{"formula": "Y-Cu-Ga compound Y2CuGa12", "sg": "P4/nbm, tetragonal", "xc": "r2SCAN meta-GGA", "Y 4d PDOS at EF (states/eV/Y atom)": 0.30, "Cu 3d PDOS at EF (states/eV/Cu atom)": 0.047, "Ga 4s PDOS at EF (states/eV/Ga atom)": 0.047, "Ga 4p PDOS at EF (states/eV/Ga atom)": 0.12}
{"formula": "V-Pd compound V3Pd2", "sg": "I4/mmm, tetragonal", "xc": "r2SCAN meta-GGA", "3d orbital population per V atom (occupied states)": 3.9, "centre of gravity of the occupied V 3d states with respect to the Fermi energy [eV]": -1.91, "4d orbital population per Pd atom (occupied states)": 9.3, "centre of gravity of the occupied Pd 4d states with respect to the Fermi energy [eV]": -3.39}